Computed values

| Compound | Symmetry | Method | Result |
|---|---|---|---|
| Mg2BeHgZn2Te3S3 | P1 | optPBE-vdW | atomic volume 25.8 Å³ per atom |
| 1T-tantalum(IV) telluride | P-3m1 | HSE06+D3(BJ) | electronic density of states near the Fermi level (within about 0.2 eV) 0.446 states/eV per atom; Fermi-surface average of vF 6.938 10⁵ m/s |